DFT results

| Formula | Symmetry | System | Method | Remark | Result |
|---|---|---|---|---|---|
| (110)-oriented tetragonal Co4 Sc5 Sn1 surface | No. 123 | 6.5 Å film | HSE06 | doubtful | net magnetic moment 0.2 μB/atom |
| orthorhombic Cu5 Pt1 Zn6 | No. 71 | neutral Cu vacancy (site 3 of 3), 36-atom cell | PBEsol | - | mean outward shift of the defect site's first shell of neighbours -0.036 Å; largest shift of a host atom 0.112 Å |
| hexagonal Ba3 Fe1 N3 | No. 176 | N-site B, 1 in 12 | PBEsol | - | density of states within about 0.4 eV of the Fermi level 0.391 states/eV per atom; spin polarisation near the Fermi level 7.90 %; net spin moment of the cell 1.827 μB; largest spin moment on one atom 1.331 μB |
| Cl2 Mn1 O2 Sn2 | - | Cl-site Te in a sheet, 1 in 10 | r²SCAN | not the ground state | electron affinity 5.0 eV |
| rhombohedral Fe1 Hf2 V3 | No. 166 | neutral Hf vacancy, 24-atom cell, from the pure elements | SCAN | doubtful: it includes the strain energy of another functional's geometry | formation energy 5.2 eV |
| Au1 Bi1 Sr2 | - | (110) thin film, about 8 Å thick | HSE12s+SOC | - | computed band gap 0.0 eV |
| tetragonal Au5 Sn4 | No. 87 | - | HSE12 | - | density of states within about 0.2 eV of the Fermi level 0.334 states/eV per atom |
| (11-20)-oriented trigonal Cl6 Cs1 Mn1 V1 surface | No. 149 | 6.3 Å film | PBEsol | - | largest spin moment on one atom 4.223 μB |